The (112) facet of PbSiO4 [I-4, tetragonal] was studied in r2SCAN meta-GGA, where its surface energy equals 0.7 J m-2.
Within r2SCAN meta-GGA, SrLaZnRuO6 [Pc, monoclinic] is found to have an average volume per atom of 12 Å^3/atom.
CaZr2Pd9 [P4/mmm, tetragonal] was studied in r2SCAN meta-GGA, where its average volume per atom equals 16 Å^3/atom.
MgP2 [Pna2_1, orthorhombic] (gap: HSE06, wavelength: 589, thickness: 500) was studied in r2SCAN with independent particles and HSE06's gap, where absorption reaches 1 per μm (remark: by direct transitions alone, 0.28 eV above the indirect gap), where its photon energy at which the absorption coefficient reaches 1 μm⁻¹ equals 2.32 eV.
The (110) facet of NaAsS2 [P2_1/c, monoclinic] was studied in r2SCAN+rVV10, where its surface energy equals 0.3 J m-2.
Within r2SCAN meta-GGA, BaRh2Ga2 [I4/mmm, tetragonal] is found to have a resistivity ρ at 300 K of 36 μΩ-cm.
Within PBEsol, with HSE06's band energies, Ba3Ag2S4 [C2/m, monoclinic] is found to have an ambipolar carrier mobility of 13.7 cm² V⁻¹ s⁻¹.
Ag2MgGeTe4 [I-42m, tetragonal] was studied in HSE06 hybrid DFT, where its calculated band gap Eg equals 0.8 eV.
Within r2SCAN meta-GGA, La2Ni3 [Cmce] is found to have a theoretical density of 7.95 g/cm³, a cohesive energy of the solid of 4.63 eV per atom and a D(EF) of 0.841 per eV per atom.
Within HSE06 hybrid DFT, ZnSiAsP [Cc, monoclinic] is found to have a calculated band gap Eg of 1.8 eV.
Y5HfN5 [C2/m] was studied in r2SCAN meta-GGA, where its resistivity ρ at 300 K equals 32 μΩ-cm.
Within r2SCAN meta-GGA, Zr4Ru [I4/m, tetragonal] is found to have an E_f of -0.3 eV per atom.
Within r2SCAN meta-GGA, YRh2Zn3 [P6/mmm, hexagonal] is found to have a hyperbolic window width ΔE of 0.00 eV, a C*ab of 6, a lightness index L* of 80, a CIELAB red–green component of 5, a CIELAB b* of 4 and a smallest principal plasma frequency ħω_p of 4.17 eV.
Pt8In2As [P4/mmm, tetragonal] was studied in r2SCAN meta-GGA, where its average volume per atom equals 16 Å^3/atom.
HfZrS6 [Pm] was studied in HSE06 hybrid DFT, where its calculated band gap Eg equals 1.9 eV.
Within r2SCAN+U, SrV10O15 [Cmce, orthorhombic] (remark: the magnetic order is undecided) is found to have a net spin moment of 0.0 μB/atom.
Within r2SCAN meta-GGA, Ti3Al [P6_3/mmc, hexagonal] is found to have a λ × mean-squared phonon energy from r2SCAN (SOC correction included, if any) of 144 meV², a logarithmic average phonon frequency ω_log in r2SCAN, including any spin-orbit correction of 22.8 meV and a clean-limit depairing current density of 0.00 MA/cm².
Ga4SbP3 [Amm2, orthorhombic] was studied in r2SCAN+rVV10, where its r2SCAN Boltzmann-transport lattice thermal conductivity κl along the best-conducting direction at room temperature equals 33.24 W/(m·K).
Zn8Te7Se [F-43m] was studied in r2SCAN+rVV10, where its E_f equals -0.6 eV per atom.
Within r2SCAN meta-GGA, HfZrSb [I4/mmm, tetragonal] is found to have a shear modulus μ of 38 GPa and an E of 104 GPa.
La4HfN5 [C2/m, monoclinic] was studied in r2SCAN meta-GGA, where its theoretical density equals 7.92 g/cm³, its decomposition energy ΔEd (compound minus competing phases) equals 33 meV atom⁻¹, its cohesive energy of the solid equals 6.20 eV per atom and its D(EF) equals 0.18 per eV per atom.
The (001) facet of In11S16 [P-4m2, tetragonal] was studied in r2SCAN meta-GGA, where its surface energy equals 0.3 J m-2.
GdCuO2 [R-3m, rhombohedral] was studied in r2SCAN+U, where its E_f equals -2.6 eV per atom.
Within r2SCAN meta-GGA, TiTaAl6 [P4/mmm, tetragonal] is found to have an average volume per atom of 16 Å^3/atom.
Within r2SCAN meta-GGA, Ca2GaN [Cmcm, orthorhombic] is found to have an absorption length at 30.4 nm (TDDFT) of 18.1 nm, an absorption length at 58.4 nm (TDDFT) of 37.7 nm, a R(30.4 nm) from TDDFT of 1.66 % and a R(58.4 nm) from TDDFT of 0.40 %.
AgCuCdSiTe4 [I-4, tetragonal] was studied in r2SCAN+rVV10, where its calculated band gap Eg equals 0.7 eV.
CaZnO2 [Pnma, orthorhombic] was studied in r2SCAN meta-GGA, where its bulk modulus B equals 109 GPa.
Within r2SCAN+rVV10, from the optical spectrum, SrHfSb2 [R-3m, rhombohedral] is found to have an intraband plasma energy ħω_p of 2.34 eV.
Within r2SCAN meta-GGA, CuIn3P2S2 [Fmm2, orthorhombic] is found to have a calculated band gap Eg of 0.4 eV.
Within r2SCAN+rVV10, with independent particles, La5Sb4S [I4/m, tetragonal] is found to have an Im(ñ) of the film at 248 nm of 1.79 and an optical constant n of the film at a wavelength of 248 nm of 2.32.
Within r2SCAN+rVV10, Pb4Se3S [P4/mmm, tetragonal] is found to have a calculated band gap Eg of 0.5 eV.
Na2Ca2Si5O13 [P-1, triclinic] was studied in r2SCAN meta-GGA, where its theoretical density equals 2.84 g/cm³, its decomposition energy ΔEd (compound minus competing phases) equals 13 meV atom⁻¹ and its cohesive energy of the solid equals 6.03 eV per atom.